AlSe (P63/mmc) by r2SCAN+rVV10 -> volume 25.0 Å³ per atom
Al5C3O (#186) by r2SCAN -> volume 11.5 Å³ per atom
SrCu2SnGeTe4 (#8) by r2SCAN+rVV10 -> volume 28.6 Å³ per atom
intermetallic Sr7LaPt2 (#166) by r2SCAN -> volume 45.6 Å³ per atom